Computed values

Compound & System & Theory & Remark & Transition-state level on the energy profile, with the gas-phase reactant as zero [eV] \\
\hline
H loss from Ru(C$_{6}$H$_{6}$)(chd)* to give Ru(cyclo[CCHCHCHCHCH])(chd)*, with H left adsorbed, on Ru(10$\bar{1}$5) already covered by 5.9 adsorbed CO per nm² & 1.69 nm² cell, chd: 1,3-cyclohexadiene & rev-vdW-DF2 & this method missed its lab check on clean surfaces' barriers; any barrier to entering the layer is left out & -3.38 \\